Computed values

Crystal & Case & Method & Remark & Result \\
\hline
4H-SiC(0001) with bilayer-height steps and H termination away from the reaction site & reaction C3H8(g) → CH(CH3)2* + H* (dissociative adsorption) at two neighbouring atoms of a step's edge (bare C and bare C), 2.62 nm² cell & r²SCAN+rVV10 & the saddle covers only part of the step & ZPE shift of the forward reaction barrier, from the adsorbed state -0.17 eV; zero-point correction to E$_{TS}$, with the separated reactants as the zero of energy -0.18 eV \\
bare Ge(100), with buckled dimers (p(2×2)) & reaction Ti(NMe2)4 → Ti(NMe2)3* + NMe2* (dissociative adsorption), 1.28 nm² cell & r²SCAN+rVV10 & a more strongly bound state lies off this path; the saddle covers only a later part of the step & ZPE shift of the forward reaction barrier, from the adsorbed state 0.00 eV \\